DFT results

RPBE on r²SCAN geometries run on NbSi2 (#180), tungsten at the niobium position (remark: not checked against measurements) finished: W impurity formation energy, referenced to bulk W and bulk Nb = 0.83 eV
HSE06 on r²SCAN geometries run on amorphous In-Zn oxide (In:Zn = 1:1), O atom (bonded to 2 In and 1 Zn; 3.76 Å from the defect) at an O vacancy (charge +2; the missing O was bonded to 2 In and 2 Zn; nearest metals In at 2.1 Å, In at 2.2 Å, Zn at 2.4 Å, Zn at 2.7 Å and Zn at 3.3 Å) (remark: such values missed their lab check; a learned potential made the glass) finished: ¹⁷O quadrupole coupling constant (C_Q) = 5.43 MHz
HISS run on beta-Ga2O3 (#12), cobalt at the gallium position, 6-coordinate Ga site, mean Ga–O bond length 2.00 Å, spin-only moments 2 μB (charge 0) and 3 μB (charge -1), charge 0 in a higher-lying local minimum (remark: a lower electronic state was found; this method missed its lab check) finished: (0/-1) thermodynamic transition level above the valence band edge = 2.47 eV, (0/-1) thermodynamic transition level below the conduction band edge = 2.92 eV
DFT-HSE06 run on cubic Y2O3 (Ia-3), Al on Y's site next to a vacancy of O, charge +1, spin 1/2, on the Y site with 6 O at a mean 2.28 Å, about C1 symmetry, nucleus: Y with 5 O at 2.20 to 2.39 Å, 4.04 Å from the atom with the most spin finished: spin density integrated over the atom's Voronoi cell = 0.194 electrons, spin-up minus spin-down s occupation in the atom's PAW sphere = 0.013 electrons, local p-channel spin population (PAW-sphere projection) = 0.038 electrons, atomic d spin population ρd (PAW sphere) = 0.045 electrons, atomic f spin population ρf (PAW sphere) = 0.003 electrons
DFT-r2SCAN run on Rh (#225), [111] tensile test at a constant confining pressure of 4 GPa, other stresses relaxed, stress and strain measured from the hydrostatically compressed state (remark: run without spin, though a magnetic state lies lower at the highest stress; past the first instability in r2SCAN) finished: length of the most stretched Rh–Rh bond at 25% tensile strain = 3.111 Å, length of the most stretched Rh–Rh bond at 27.5% tensile strain = 3.158 Å
HSE06 on r²SCAN geometries run on MgZnO2:W (space group Pmc2₁) with W substituting 12.5% of Mg, [W_Mg] = 2.6×10²¹ cm⁻³, atomically ordered alloy, neutral dopants on a regular lattice, r2SCAN cell of the dopant-free crystal, SOC off (remark: not checked against measurements; the host is distorted throughout the cell; the conduction band edge is ill-defined) finished: dopant-induced shift of the lowest split conduction-band-edge level in the minority spin channel = -1.643 eV, weight of the conduction band minimum (CBM) state in its lowest split level, minority spin = 47 %, shift of the second-lowest minority-spin CBM-derived level upon doping = 1.044 eV, spectral weight of the second-lowest CBM-derived level (minority spin) = 44 %
r²SCAN on r²SCAN+rVV10 geometries run on fluorinated monoclinic HfO2(-111) surface (18.3 F/nm²), surface F atom (bonded to Hf, and to Mg of the adsorbate; 0.1 Å above the adsorbate-free surface's top heavy atom) beside intact adsorbed MgCp2, coverage = 0.76/nm2 (remark: the surface is metastable, as it has a lower form; partly dissociated, with a bond stretched by over 18%; a bond of the surface opens) finished: atoms-in-molecules (AIM) charge on F in the ground state = -0.78 e, Bader charge of F with the core hole (hole charge included) = -0.01 e
ωB97X-D3(BJ) run on gas-phase TS for protolytic formation of W(OH)2Br3 from W(OH)Br4 and H2O with release of HBr, reaction path with spin multiplicity 2 finished: length of the forming H–Br bond = 1.54 Å, H–Br Mayer bond order (forming bond) = 0.71
r²SCAN+rVV10 run on CuInP2Se6 monolayer isostructural with monolayer CuInP2S6, -1% biaxial strain, nonpolar reference structure in the polar cell (remark: not checked against measurements) finished: relative energy with respect to the polar structure = 83.31 meV per 10-atom cell
PBEsol on HSE06 geometries run on Si, defect pair of substitutional platinum and a lithium interstitial defect, charge -1, spin 1, about Cs symmetry, nucleus: Si with 4 Si at 2.36 Å, 5.96 Å from the atom with the most spin, mean of 4 alike (remark: the ground state is unsure; sensitive to the k-mesh; the isotropic part lacks core polarization) finished: isotropic hyperfine constant a(²⁹Si) = -22.5 MHz, anisotropic ²⁹Si hyperfine constant b (A∥ = a + 2b) = -1.35 MHz
LDA on r²SCAN+rVV10 geometries run on a shorted capacitor of polar (Pca21) Hf0.5Zr0.5O2 (001) between O-ended IrO2(100) electrodes, 8 cation planes thick, ordered alloy, rutile IrO2 strained to fit the film, abrupt single-domain model, polarization counted from cubic fluorite, with 1/2 O removed for each outermost cation at its top interface, polarized away from the top interface (remark: not checked against measurements; the reference film became distorted at an interface) finished: Δ(E_CBM − EF) at the top interface relative to the stoichiometric termination = -1.07 eV
r²SCAN on HSE06 geometries run on wurtzite GaN (P63mc), Re on Ga's site, charge +3, spin 1/2, about Cs symmetry, nucleus: Ga with 4 N at 1.91 to 2.09 Å, 3.29 Å from the atom with the most spin finished: ⁶⁹Ga quadrupole coupling constant = 47.4 MHz, spin density integrated over the atom's Voronoi cell = 0.002 electrons
DD-PBE0 on r²SCAN geometries run on extra Co atom in borophosphosilicate glass at a 3:2:14 ratio of B to P to Si, 0 charge state, average over supercells (remark: not checked against measurements; the glass is a bond-switching model) finished: overall barrier to travel 10 Å from the most stable position = 2.84 eV
HSE06 ΔSCF on r²SCAN+rVV10 geometries run on bare monoclinic ZrO2(-111), surface Zr atom (bonded to 6 O, and to Co of the adsorbate; 1.1 Å below the adsorbate-free surface's top heavy atom) beside intact adsorbed CoCp(CO)2, coverage 0.75 per nm² (remark: its lab check passed, but had no case like this; less sure, as electrons probably drifted into a level that the hole pulls down; less sure for a transition metal in a compound) finished: XPS chemical shift of Zr 3d5/2 from the substrate component = -0.05 eV
DFT-r2SCAN run on amorphous In-Ga-O with In:Ga = 1:1, O atom (bonded to 1 In and 2 Ga; 3.19 Å from the defect) at an O vacancy (charge 0; the missing O was bonded to 3 In and 1 Ga; nearest metals In at 1.7 Å, In at 2.0 Å, In at 2.4 Å, Ga at 2.4 Å and Ga at 3.4 Å) (remark: such values missed their lab check; a learned potential made the glass) finished: ¹⁷O quadrupole coupling constant (C_Q) = 5.22 MHz, quadrupolar asymmetry parameter ηQ = 0.43
PBE0-D3(BJ)//ωB97X-D3(BJ) run on the gas-phase abstraction Mo((CH3)3CN)2Cl2 + CH3 → Mo(CH3C(CH2)(CH3)N)((CH3)3CN)Cl2 + CH4 (remark: the same calculation in ωB97M-V missed its lab check on transition metals' reaction enthalpies; a species has a lower, rearranged form) finished: ΔH_rxn at 298 K = -12.2 kJ/mol
r²SCAN with semicore states run on amorphous In-Zn-O with In:Zn = 5:1, In atom (bonded to 5 O at 2.05 to 2.39 Å), quenched sample no. 3, free of defects (remark: such values missed their lab check, which had only other elements; a learned potential made the glass) finished: C_Q (e²qQ/h) of ¹¹⁵In = -341 MHz
optB88-vdW//rev-vdW-DF2 run on CH2NH* → CHNH* + H* on θ-CuAl2(101) (Al/Cu-terminated) (remark: not checked against measurements) finished: reaction energy at infinite separation of the adsorbed species = 0.45 eV
r²SCAN with semicore states run on amorphous In-Ga-Zn oxide (In:Ga:Zn = 1:4:1), O atom (bonded to 2 In and 1 Ga at 1.94 to 2.12 Å), defect-free, quenched sample 5 (remark: such values missed their lab check; a learned potential made the glass) finished: ¹⁷O quadrupole coupling constant (C_Q) = 3.72 MHz
r²SCAN+rVV10 run on Pca2₁ Hf0.75Zr0.25O2 with 3.12% Si on the cation sites, cell relaxed to zero stress, single Hf23Zr8SiO64 SQS, all units switched together via the tetragonal structure (remark: not checked against measurements; the tetragonal structure is distorted) finished: polarization reversal barrier = 31.3 meV per formula unit, ΔE between final and initial polarization states, E_final − E_initial, with dopants kept on their original sites = -2.1 meV per formula unit, spontaneous polarisation along c, taken as half the switched charge = 48.4 μC/cm2
vdW-DF2 run on OH/F-terminated TiN(111), the F filling every site of the would-be next N layer, non-dissociative adsorption, θ = 1.08 nm⁻² (remark: an idealized termination; at best metastable, as a reacted form is lower in r2SCAN+rVV10; a bond of the surface opens) finished: length of the shortest adsorbate-to-surface O-Ti bond = 2.15 Å
r²SCAN+rVV10 run on otherwise clean GaAs(110) surface, reaction H* + H* → H2(g) (recombinative desorption) at two bonded surface atoms (In-H and As-H), 1.35 nm² surface cell finished: Bader charge on the reacting As atom in the transition state = -0.58 e, Bader charge on the reacting In atom in the transition state = 0.86 e
r²SCAN on r²SCAN+rVV10 geometries run on clean Si0.5Ge0.5(100)-p(2×2) with buckled dimers, surface Si atom (bonded to Si and 2 Ge, and to N of the adsorbate; 0.5 Å below the adsorbate-free surface's top heavy atom) beside intact adsorbed trisilylamine, coverage = 0.82/nm2 (remark: one random arrangement of the alloy; at best metastable, as a reacted form is lower) finished: atoms-in-molecules (AIM) charge on Si in the ground state = 0.45 e, Bader charge of Si with the core hole (hole charge included) = -0.23 e
rev-vdW-DF2 run on the reaction Ru(EtCp)2* → Ru(cyclo[C(CH2CH3)CCHCHCH])(EtCp)* + H* on Ru(10-15) precovered with 5.9 NH per nm², 1.69 nm² cell (remark: this method missed its lab check on clean surfaces' barriers; the layer rearranges into a higher form than its reference, and a lower one may exist; an adsorbate's ring lies on the surface, and has nearly left its metal; an adsorbed state may be short-lived; the search may have missed a lower arrangement of the layer; the barrier may be too low, as DFT didn't follow the whole path) finished: reaction barrier measured from the adsorbed reactant = 0.30 eV
DD-r²SCAN run on alpha-Al2O3 (R-3c), C on O's site next to Zn on Al's site, in its lowest form at each charge (remark: the supercell may bias an open shell's anisotropy; not checked against measurements) finished: linear strain dependence of the formation energy under in-plane biaxial tension on (001), defect charge -1, Fermi level pinned at the valence band edge = -353 meV/%, lowest slope of formation energy vs. tensile strain among defect orientations, uniaxial stress along [100], charge -1, Fermi level at the valence band maximum = -166 meV/%, max. dE_f/dε over orientations (uniaxial stress ∥ [100], tensile ε > 0, q = -1, EF = E_VBM) = -93 meV/%
DD-r²SCAN run on ZnO, defect pair of lithium at the zinc position and sodium at the zinc position, most stable configuration of each charge state (remark: the pair may not be bound; not checked against measurements) finished: relaxation volume of the defect with charge -2, electron chemical potential at the VBM = 1.7 Å^3, charge-state -2 relaxation volume, Fermi level pinned to the conduction band edge = -3.3 Å^3, linear strain dependence of the formation energy under in-plane biaxial tension on (001), defect charge -2, Fermi level pinned at the valence band edge = -22 meV/%, dE_f/dε (uniaxial stress ∥ [100], tensile ε > 0, q = -2, EF = E_VBM) = -6 meV/%
DFT-r2SCAN run on Cu (Fm-3m), in uniaxial strain normal to (111), lateral lattice held (remark: past the first instability in r2SCAN) finished: volume strain εV in tension at ε = 15% = 15.0 %
rev-vdW-DF2//r²SCAN+rVV10 run on Sn(NMe2)4 adsorbed on bare rutile TiO2(110), non-dissociative adsorption, θ = 0.87 nm⁻² (remark: not checked against measurements; depends on the slab's thickness; at best metastable, as a reacted form is lower in r2SCAN+rVV10) finished: ΔE_ads (negative means binding) = -1.70 eV
DFT-PBEsol run on Ir(111), with a quarter layer of O in fcc hollows (2×2), band of the antisymmetric C-H stretch of CH2 bonded to C and Ir (one mode per cell) at the reacting site after the step Pt(MeCp)Me3 → C9H15Pt* + H* (Pt(MeCp)Me3 dissociates at a C-H bond of the ring's methyl), 1.0 nm² cell (remark: the product may have lower forms) finished: mean length of the bonds involved in the stretch = 1.102 Å
detailed balance with unit sticking on optB88-vdW//rev-vdW-DF2 run on N,N'-dimethylacetamidinate complex Al(Me-amd)Cl2 adsorbed on the Al-terminated (100) surface of NiAl, Me-amd: N,N'-dimethylacetamidinate (remark: the same calculation in rev-vdW-DF2 missed its lab check on binding energies) finished: log10 k_des (s⁻¹) at 200 °C = -16.6, log10 k_des (s⁻¹) at 300 °C = -9.9, log10 k_des (s⁻¹) at 400 °C = -5.3
DD-PBE0 on HSE06 geometries run on α-quartz SiO2, defect pair of carbon at the oxygen position and a potassium interstitial defect, charge 0, spin 1/2, about C1 symmetry, nucleus: Si with 3 O at 1.60 to 1.64 Å and 1 C at 1.84 Å, 1.84 Å from the atom with the most spin (remark: the isotropic part lacks core polarization) finished: isotropic hyperfine constant a(²⁹Si) = 45.5 MHz, anisotropic ²⁹Si hyperfine constant b (A∥ = a + 2b) = -1.33 MHz
DD-PBE0 on HSE06 geometries run on MgO, defect pair of scandium at the magnesium position and titanium at the magnesium position, charge +1, spin 1, about C2v symmetry, nucleus: Sc with 6 O at 2.10 to 2.13 Å, part of the defect, 2.88 Å from the atom with the most spin (remark: transition-metal guests' couplings missed their lab check) finished: ⁴⁵Sc isotropic hfc constant = -8.41 MHz, anisotropic hyperfine constant b of ⁴⁵Sc (A∥ = a + 2b) = -2.32 MHz